Na4ZnPAs in R3m by MACE-MPA-0 (machine-learned potential) → lowest optical phonon frequency at Γ (imaginary shown as negative) 48.07 cm-1
AlVO4 in Cmmm, with the lattice vectors of GaVO4 by PBEsol → computed E_gap 0.24 eV
Li2RhAlO4 in P-3m1 by WC (remark: doubtful) → directionally averaged hole effective mass (harmonic mean) 5.452 m_e
WMoC in P3m1, -1.5% uniaxial strain along [1-100] by PET-OMat-S (machine-learned potential) → energy difference ΔE with respect to the unstrained lattice 3.530 meV atom⁻¹, uniaxial stress (tension positive) -5.886 GPa